Computed values

1. S on an Al site at the Σ3 (112)[1-10] symmetric tilt grain boundary of L1_2-ordered Al3Sc, substituting for Al 0.3 Å from the boundary plane, one solute atom per 1.64 nm²: r2SCAN (remark: not checked against measurements) segregation energy from a substitutional site in bulk Al3Sc (negative if bound) -1.31 eV
2. m-ZrO2, migration of the Sn interstitial, path: the lowest for long-range travel along one line, charge 0: PBEsol (remark: a rival form or path lies close; not checked against measurements) migration volume (positive if pressure raises the barrier) 9.0 Å³, slope of the migration barrier with tensile biaxial strain in the (001) plane -150 meV/%, slope of the migration barrier with tensile strain under uniaxial stress along [100] -60 meV/%
3. orthorhombic LuSi (Cmcm): PBEsol (remark: not checked against measurements) squared Drude plasma energy (along a) 5.99 eV², squared Drude plasma energy (along b) 9.56 eV², squared Drude plasma energy (along c) 36.8 eV²
4. tetragonal YCo2B2 (I4/mmm): r2SCAN + Boltzmann transport (remark: this method missed its lab check) phonon-limited resistivity at 673 K (along a) 39.2 μΩ cm, phonon-limited resistivity at 673 K (along c) 26.3 μΩ cm, phonon-limited resistivity at 673 K (averaged over directions) 33.7 μΩ cm
5. cubic Cu (Fm-3m), (111) cleavage through a layer of substitutional In on Cu sites, 4.52 In per nm² or 1 per 4 primitive cells of the plane, neutral cell, cut between atomic planes 2.06 Å apart: r2SCAN+rVV10 on r2SCAN geometries (remark: not checked against measurements) change in the rigid work of separation per In atom (from the pure crystal's) -0.91 eV, peak traction (in rigid separation, estimated at r2SCAN's peak opening) 19.7 GPa, relative change in the peak traction (from the pure crystal's, estimated at r2SCAN's peak opening) -17.9 %
6. a-In–Ga–Zn–O with cation ratio In:Ga:Zn = 1:3:6, Zn atom (neighbours O at 1.90, 1.93, 2.10 and 2.19 Å; nearest metal Zn at 2.66 Å; 3.9 Å from the defect) at interstitial H (charge +1; as a hydroxyl; nearest metals Zn at 2.5 Å, In at 2.5 Å, Zn at 2.8 Å, In at 2.8 Å and Zn at 2.8 Å): HSE06 ΔSCF on r2SCAN geometries (remark: not checked against measurements; a learned potential made the glass; without the cell's charged background, about 0.2 eV higher per unit of positive charge) core-level Zn 2p binding-energy shift (relative to its element's mean in the defect-free film) 0.66 eV
7. wurtzite ZnO (P63mc), F_O, charge +1, C3v symmetry: RPBE at r2SCAN's lattice mean distance from F to 4 Zn neighbours (for the defect's F) 2.162 Å
8. gas-phase reaction Zr(MeCp)(OMe)3 → Zr(MeCp)(OMe)2 + OMe: PBE0-D3(BJ) Zr-O distance to the leaving ligand in the reactant 1.938 Å, total Wiberg-Mayer bond order to the leaving ligand 0.95, relaxed force constant of the bond that breaks 328 N/m, Bader charge on the leaving ligand in the reactant -0.66 e, electronic dissociation energy to unrelaxed fragments 477 kJ/mol
9. short-circuited Mo(110)/Hf0.5Zr0.5O2(001)/Mo(110) capacitor with a polar Pca2_1 film, 8 cation planes thick, ordered alloy, at +1% biaxial strain, bcc Mo strained to fit the film, abrupt single-domain model, polarization counted from cubic fluorite: HSE06 band edges on the r2SCAN+rVV10 line-up (remark: this method missed its lab check) electron barrier (interface that the polarization points away from) 2.00 eV, electron barrier (interface that the polarization points toward) 1.61 eV, hole barrier (interface that the polarization points away from) 3.76 eV, hole barrier (interface that the polarization points toward) 4.15 eV
10. SiH on (010)-oriented ScSi with a mixed Sc/Si terminating layer (crystal axes chosen so that c < a < b): rev-vdW-DF2 (remark: the program warned about an electronic state) net Bader charge on the adsorbate -0.91 e, work function change on adsorption (one adsorbate per 1.16 nm²) 0.47 eV, highest harmonic wavenumber of the adsorbate 1449 cm-1
11. the gas-phase ion-pair formation e⁻ + InMe2(SiMe3) → InMe(SiMe3)⁺ + CH3⁻ + e⁻: r2SCAN-D4//ωB97X-D3(BJ) (remark: not checked against measurements) thermochemical threshold energy at 0 K 7.94 eV
12. dissociative attachment process e + WO2Br2 → O⁻ + WOBr2 in the gas phase: ωB97M-V//ωB97X-D3(BJ) (remark: not checked against measurements; a ground state's spin is unsure) thermochemical threshold energy at 0 K 5.34 eV
13. Ga2O3 (amorphous), O atom (bonded to 3 Ga at 1.88 to 1.90 Å) (the 2nd highest in coupling of 3 such), defect-free, quenched sample 1: r2SCAN (remark: such values missed their lab check; a learned potential made the glass) quadrupole coupling C_Q of ¹⁷O 5.97 MHz, field-gradient asymmetry η 0.70
14. gaseous Si(tBu)F2⁻, singlet, anion of: (tert-butyl)difluorosilicon: ωB97X-D3(BJ) zero-point energy 3.422 eV
15. (111) surface of silicon with one H atop every top-layer Si atom, etch step (*Si)GeH(OH)2 + HF(g) → *SiH + GeHF(OH)2(g) (HF breaking the last Ge-Si back bond), 1.15 nm² cell: transition-state theory on HSE06-D3(BJ)//r2SCAN+rVV10 (remark: r2SCAN+rVV10 missed its lab check on barriers) log10 of the rate of crossing the barrier in s⁻¹ (from the gas at 1 Torr, per free site, 25 °C) -23.0, log10 of the rate of crossing the barrier in s⁻¹ (from the gas at 1 Torr, per free site, 250 °C) -12.1, log10 of the rate of crossing the barrier in s⁻¹ (from the gas at 1 Torr, per free site, 600 °C) -6.2, log10 of the rate constant of crossing the barrier in s⁻¹ (from the adsorbed state, 25 °C) -20.4, log10 of the rate constant of crossing the barrier in s⁻¹ (from the adsorbed state, 250 °C) -6.2, log10 of the rate constant of crossing the barrier in s⁻¹ (from the adsorbed state, 600 °C) 1.4
16. a single Mo adatom on Ir(111) under 3% of biaxial tension: RPBE (remark: not checked against measurements) hopping diffusion barrier in the easiest direction 0.605 eV